First-principles data

We ran PBE0-D3(BJ)//ωB97M-V on the gas-phase reaction Si(OtBu)4 + H2S → Si(OtBu)3(SH) + tBuOH (remark: not checked against measurements; the barrier from the reactants' complex may be much higher) and found that its activation enthalpy at 298 K (one step, from separated reactants) is 156.4 kJ/mol.
We ran RPBE//rev-vdW-DF2 on the reaction Al(CH3CH(CH3)O)(N(CH3)2)2* → Al(CH3CH(CH3)O)(N(CH3)2)* + N(CH3)2* on Al-terminated γ-TiAl(110) (remark: this method puts whole depositions too far uphill) and found that its reaction energy (each species adsorbed separately) is -0.09 eV.
We ran RPBE//rev-vdW-DF2 on the step H2* + O* → OH* + H* on Ru(0001) with a preadsorbed O coverage of 11.8 nm⁻² (cell cross-section 1.02 nm^2) (remark: not checked against measurements; a stray imaginary mode, so a lower structure may lie near) and found that its reaction energy (each species adsorbed separately) is -0.53 eV.
We ran r2SCAN on a freestanding 0.66-nm-thick (100)-oriented thin film of CoSi (P2_13) (12-atomic-layer slab, both surfaces Co/Si-terminated and cut 0.87 Å above the next Co/Si layer, ordered N adlayer on the top surface at 5.2 atoms/nm²) (remark: not checked against measurements; magnetic here, unlike the bulk, perhaps spuriously) and found that its adsorption energy per N atom (against ½ N2, negative if bound, without zero-point energy) is -0.07 eV.